Calculated properties

| crystal | symmetry | functional | remark | net magnetic moment μ [μB/atom] |
|---|---|---|---|---|
| NiCo5 | C2/m | r2SCAN | - | 1.6 |
| Sc5SbSe4 | Immm | PBEsol | - | 0.0 |
| Sc4CoPd3 | P4/mmm | r2SCAN | - | 0.0 |
| Zn2RhSc3 | P-3m1 | r2SCAN | - | 0.0 |
| LaAsTe | Pnma | r²SCANh | - | 0.0 |
| anticotunnite Rb2S | - | rev-vdW-DF2 | - | 0.0 |
| Zn2Cu4Dy | I4/mmm | r2SCAN | 4f moments left out | 0.0 |
| CuGd3O6 | Amm2 | r²SCAN+U | the magnetic order is undecided | 0.7 |